Calculated properties

InAu2BiSb2 [R3m, no. 160]; PET-OMat-S (machine-learned potential); atomic volume: 27 Å³ per atom